Computed values

Crystal & Symmetry & System & Functional & Calculated E_gap [eV] \\
\hline
cubic MgMnCoPt & F-43m, no. 216 & on the lattice of MgMnRhPt & LDA (VWN) & 0.0 \\
monoclinic Mg₂CdZnTe₄ & Cm, no. 8 & - & HSE & 2.3 \\